r2SCAN+rVV10 gives MnPS3 in R-3 an in-plane (ab) electron effective mass of 0.84 m0.

r²SCAN gives KBa3BiO6 in R-3c an in-plane (ab) electron effective mass of 0.58 m0 and a c-axis electron effective mass of 0.64 m0.

r2SCAN+rVV10 gives C22H24O2 in P-1 an electron effective mass along a direction 6° from [100] of 2.2 m0 and a me* at 6° from b of 9.8 m0.

r²SCAN gives Y2CuO4 in Cmce an effective mass of electrons along the crystallographic b axis of 0.99 m0 and a c-axis electron effective mass of 1.0 m0.

r²SCAN gives KNaTeO3·3H2O in P31c an in-plane (ab) electron effective mass of 1.9 m0 and a c-axis electron effective mass of 1.1 m0.

r2SCAN+rVV10 predicts that Bi2TeSCl2 in P3m1 has an in-plane (ab) electron effective mass of 0.39 m0.

r2SCAN+U+rVV10 predicts that CsSrVI6 in C2 has a me* along a of 3.8 m0 and an effective mass of electrons along the crystallographic b axis of 13 m0.

r2SCAN+U+rVV10 gives CaFe2Cl6 in C2/m an effective mass of electrons along the crystallographic b axis of 1.6 m0 and a me* along a of 5.6 m0.

r²SCAN predicts that LiSmW2O8 in P-1 has an electron effective mass along a direction 13° from [100] of 3.8 m0, an electron effective mass along a direction 13° from the reciprocal axis c* of 5.4 m0 and a conduction-band effective mass 19° off the ac-plane normal of 19 m0.

r²SCAN gives Sr7HfN6 in Pbcn a c-axis electron effective mass of 0.39 m0, an effective mass of electrons along the crystallographic b axis of 0.40 m0 and a me* along a of 0.44 m0.

r2SCAN+rVV10 predicts that K2Ag2SnSe4 in P2/c has a me* (⊥ bc) of 0.15 m0, a c-axis electron effective mass of 0.31 m0 and an effective mass of electrons along the crystallographic b axis of 0.39 m0.

r2SCAN+rVV10 predicts that C7H6BNO2 in Fdd2 has an effective mass of electrons along the crystallographic b axis of 12 m0, a me* along a of 20 m0 and a c-axis electron effective mass of 36 m0.

r2SCAN+U predicts that MnTaO4 in C2/m has an effective mass of electrons along the crystallographic b axis of 1.3 m0 and a c-axis electron effective mass of 3.0 m0.

r²SCAN gives BaCdGaF7 in C2/c a conduction-band effective mass normal to the (001) plane of 0.52 m0, an effective mass of electrons along the crystallographic b axis of 0.56 m0 and a me* along a of 0.64 m0.

r²SCAN predicts that Tl2ReF6 in P-3m1 has an in-plane (ab) electron effective mass of 15 m0 and a c-axis electron effective mass of 40 m0.

r²SCAN predicts that NaPdSnO4 in Imma has a me* along a of 1.2 m0, a c-axis electron effective mass of 1.3 m0 and an effective mass of electrons along the crystallographic b axis of 1.6 m0.

r2SCAN+rVV10 gives C13H14ClN5 in P-1 an electron effective mass at 14° from the c axis of 8.0 m0, an electron effective mass along a direction 26° from [100] of 16 m0 and a conduction-band effective mass 17° off the ac-plane normal of 30 m0.

r2SCAN+rVV10 gives CsGdCrS3 in Cmcm a c-axis electron effective mass of 1.7 m0, a me* along a of 1.9 m0 and an effective mass of electrons along the crystallographic b axis of 4.4 m0.

r²SCAN predicts that RbBaGaF6 in P-31c has an in-plane (ab) electron effective mass of 0.55 m0 and a c-axis electron effective mass of 0.49 m0.

r²SCAN gives LiCd2InS4 in Cm an effective mass of electrons along the crystallographic b axis of 0.22 m0, an electron effective mass along a direction 23° from the reciprocal axis c* of 0.25 m0 and an effective mass of electrons at an angle of 4° to [10−1] of 0.27 m0.

r2SCAN+rVV10 predicts that Na4VS4 in I-42m has an in-plane (ab) electron effective mass of 8.9 m0 and a c-axis electron effective mass of 3.1 m0.

r²SCAN predicts that K2Li4SbAs in Pmm2 has an effective mass of electrons along the crystallographic b axis of 0.23 m0, a c-axis electron effective mass of 0.32 m0 and a me* along a of 0.39 m0.

r2SCAN+rVV10 gives Rb2LaYS4 in P2/m an effective mass of electrons along the crystallographic b axis of 0.60 m0, an electron effective mass along a direction 2° from [100] of 0.62 m0 and an electron effective mass along a direction 2° from the reciprocal axis c* of 0.75 m0.

r2SCAN+U gives CuMn2V3(PO4)6 in P1 a CB effective mass me* at 5° from the a* direction of 17 m0.

r²SCAN gives Sr4SnN4 in P-1 a CB effective mass me* at 5° from the a* direction of 0.26 m0, an electron effective mass along a direction 9° from the reciprocal axis c* of 0.27 m0 and a me* at 4° from b of 0.31 m0.

r²SCAN gives CaTi5O11 in Pnma a c-axis electron effective mass of 2.0 m0, an effective mass of electrons along the crystallographic b axis of 7.9 m0 and a me* along a of 11 m0.

r²SCAN predicts that Cd2ZnPuO6 in R3 has an in-plane (ab) electron effective mass of 24 m0.

r2SCAN+rVV10 predicts that Cs4CePm3S8 in R-3m has an in-plane (ab) electron effective mass of 0.53 m0 and a c-axis electron effective mass of 0.63 m0.

r2SCAN+rVV10 gives C14H20N2O10 in P-1 an electron effective mass along a direction 2° from [100] of 3.0 m0.

r²SCAN predicts that PbYbF7 in P21 has an effective mass of electrons along the crystallographic b axis of 37 m0.

r²SCAN predicts that Pb3Yb4O12 in P-1 has an effective mass of electrons at an angle of 24° to [111] of 43 m0.

r2SCAN+rVV10 gives Ca4BiS2 in Cmcm a me* along a of 0.23 m0, an effective mass of electrons along the crystallographic b axis of 0.75 m0 and a c-axis electron effective mass of 1.3 m0.